Calculated properties

Ta3Si5C8 in P3m1, no. 156, substitutional Nb impurity at the Ta site (site 1 of 3), x_Nb = 11.1% by DFT-LDA => density of electronic states g(E) within roughly 0.4 eV on either side of the Fermi level 0.321 states/eV per atom
ordered Sn0.25Ge0.125Si0.625 in P3m1, no. 156, substitutional Sb impurity at the Ge site (site 2 of 2), 1/6 substitution by PET-OMat-S (machine-learned potential) => ΔE_sub 0.6 eV
TiTaFeCo in F-43m, no. 216, neutral Ta-on-Co antisite defect, periodic cell with 32 atoms by r2SCAN+rVV10 => density of electronic states g(E) within roughly 0.4 eV on either side of the Fermi level 0.625 states/eV per atom, spin polarization ratio near the Fermi energy 49.77 %, highest spin moment of any atom 1.491 Bohr magnetons
Ru2ZnAl3 in P4/mmm, (110) surface, 8.8 Å film by r2SCAN-L => density of electronic states g(E) within roughly 0.2 eV on either side of the Fermi level 0.356 states/eV per atom
BaCdAsF in P4/nmm, no. 129 by WC => calculated direct band gap 1.020 eV
Pt4S3Se5 in Pm, sheet, 2 layers by rVV10 => energy of cleavage 0.5 J/m²
ScIn3S6 in P21/m, no. 11 by HSE06 hybrid DFT => formation energy -1.0 eV per atom
AcOCl in P4/nmm, (100) surface, 10.5 Å film by DFT (PBEsol) => EA 1.4 eV
Ti in C2/m by OFR2 => density of electronic states g(E) within roughly 0.4 eV on either side of the Fermi level 1.364 states/eV per atom
HfRhAl in Pnma, (100) surface, 12.6 Å film by r2SCAN+SOC (remark: doubtful: it includes the strain energy of another functional's geometry) => surface energy σ 2.0 J/m²
Zr4AuAg in P4/mmm, no. 123 by optB86b-vdW => density of electronic states g(E) within roughly 0.2 eV on either side of the Fermi level 0.614 states/eV per atom
Ni2SnSb in P-6m2, (11-20) surface, 5.9 Å film by r2SCAN meta-GGA => avg. NN distance r_NN 2.504 Å, film thickness (nucleus to nucleus) 3.989 Å, min. internuclear distance 2.454 Å
TiNiAl2 in P4/mmm, no. 123 by DFT-LDA => density of electronic states g(E) within roughly 0.2 eV on either side of the Fermi level 0.516 states/eV per atom, average band velocity magnitude at E_F 3.781 10⁵ m/s
SnGe3PbC5 in R3m, no. 160 by SG4 => calculated band-gap energy 0.0 eV
TiNbZn2 in P4/mmm, no. 123, neutral interstitial H atom, periodic cell with 32 atoms by HSE06 hybrid DFT => density of electronic states g(E) within roughly 0.4 eV on either side of the Fermi level 0.448 states/eV per atom
Ca2MgZn4Al3 in P-4m2, neutral Ca-on-Al antisite (5-fold site), 30-atom cell, from the pure elements by DFT (PBEsol) => formation energy E_f 1.2 eV